With r²SCAN, we obtain for the nitrogen-carbon pair (N$_{\mathrm{O}}$–C$_{\mathrm{O}}$) in monoclinic ZrO$_{2}$ (P2$_{1}$/c) (charge state +1, at the O site coordinated by 3 Zr at 2.05–2.16 Å) a Bader atomic charge at a single Zr site (distance to defect centre: 2.0 Å) of 2.47 e, an O Bader charge (mean of 2 atoms, 2.6 Å from defect centre) of -1.33 e, a Bader atomic charge at a single Zr site (distance to defect centre: 2.6 Å) of 2.55 e, a Bader atomic charge at a single Zr site (distance to defect centre: 2.7 Å) of 2.62 e, a Bader atomic charge at a single O site (distance to defect centre: 2.8 Å) of -1.27 e and a Bader atomic charge at a single O site (distance to defect centre: 2.9 Å) of -1.36 e.